According to r²SCAN, tetragonal Sr2TiIrO6 in P4/mmm, tetragonal has a formation enthalpy of -2.66 eV atom⁻¹.
According to PBE, hexagonal Li2MgPb in P63/mmc, hexagonal has a formation enthalpy of -0.24 eV atom⁻¹.
According to LDA, trigonal Ge3C in P3m1, trigonal has a formation enthalpy of 0.56 eV atom⁻¹.
According to PBE, GeSi3O8 in P312 (P312 order with 38% unlike pairs) (remark: doubtful: it includes the strain energy of another functional's geometry) has a formation enthalpy of -2.46 eV atom⁻¹.
At the PBE+D3(BJ) level, trigonal SnZrNb2S8 in P3m1, trigonal shows a formation enthalpy of -1.08 eV atom⁻¹.
According to PBE, tetragonal Pb2TiSnO6 in P4/mmm, tetragonal has a formation enthalpy of -1.79 eV atom⁻¹.
At the PBEsol level, orthorhombic Zn3Pb5O8 in Imm2, orthorhombic shows a formation enthalpy of -1.12 eV atom⁻¹.
At the MACE-MPA-0 (machine-learned potential) level, rhombohedral InAlP2 in R-3m, rhombohedral shows a formation enthalpy of -0.17 eV atom⁻¹.
According to PBE, NaFeAsO4 in Pnma (remark: not the ground state) has a formation enthalpy of -1.33 eV atom⁻¹.
According to PBE+U, orthorhombic Sr2LaFe4O8 in Cmmm, orthorhombic has a formation enthalpy of -2.31 eV atom⁻¹.
At the PBEsol level, cubic LiCa2ReO6 in Fm-3m, cubic shows a formation enthalpy of -2.34 eV atom⁻¹.
At the PBE+D3(BJ) level, rhombohedral Sb3Ga2P4As in R3m, rhombohedral (remark: doubtful: it includes the strain energy of another functional's geometry) shows a formation enthalpy of 0.16 eV atom⁻¹.
At the PBEsol level, monoclinic Ta2NbBiO10 in Pm, monoclinic (remark: doubtful: it includes the strain energy of another functional's geometry) shows a formation enthalpy of -2.29 eV atom⁻¹.
At the PBE level, hexagonal Pt6Ge2Si in P-6, hexagonal (remark: doubtful: it includes the strain energy of another functional's geometry) shows a formation enthalpy of -0.42 eV atom⁻¹.
At the PBE level, trigonal SbGaNAs in P3m1, trigonal shows a formation enthalpy of 0.29 eV atom⁻¹.
According to PET-OMAD-S+D3(BJ) (machine-learned potential), orthorhombic GaIn2AsSb2 in Imm2, orthorhombic has a formation enthalpy of -0.04 eV atom⁻¹.
At the PBEsol+D3(BJ) level, cubic CsPbF3 in Pm-3m, cubic shows a formation enthalpy of -2.66 eV atom⁻¹.
At the PBE level, rhombohedral Sc2InY2N5 in R-3m, rhombohedral (remark: doubtful: it includes the strain energy of another functional's geometry) shows a formation enthalpy of -1.40 eV atom⁻¹.
According to MACE-MPA-0+D3(BJ) (machine-learned potential), tetragonal Bi2O2BrI in P4mm, tetragonal has a formation enthalpy of -1.38 eV atom⁻¹.
According to LDA, trigonal H2CdO2 in P-3m1, trigonal has a formation enthalpy of -1.26 eV atom⁻¹. Measurements on it find a formation enthalpy of -560.7 kJ/mol (298 K, precipitate).
At the r²SCAN level, monoclinic Ge4S2SeTe in Cm, monoclinic (remark: doubtful: it includes the strain energy of another functional's geometry) shows a formation enthalpy of -0.16 eV atom⁻¹.
At the SevenNet-l3i5 (machine-learned potential) level, orthorhombic CaSrTi2O6 in Amm2, orthorhombic shows a formation enthalpy of -3.12 eV atom⁻¹.
At the PBE level, a freestanding sheet of SnReS4 shows a formation enthalpy of -0.19 eV atom⁻¹.
At the revPBE level, orthorhombic VGeO4 in Cmmm, orthorhombic (remark: doubtful: it includes the strain energy of another functional's geometry) shows a formation enthalpy of -1.81 eV atom⁻¹.